We ran HSE06 on r²SCAN geometries on an O atom (bonded to 2 In and 1 Ga; 3.69 Å from the defect) at interstitial H (charge -1; as a hydroxyl; nearest metals Zn at 2.5 Å, In at 2.5 Å, In at 2.6 Å, Zn at 2.6 Å and In at 3.6 Å) in low-density a-InGaZnO4 (ρ = 5.24 g/cm³) (remark: such values missed their lab check; a learned potential made the glass; metals trap two of the electrons, and in HSE06 such forms are almost never as stable as charge +1; includes a lasting rearrangement of the glass) and found that its ¹⁷O QCC (C_Q) is 6.01 MHz.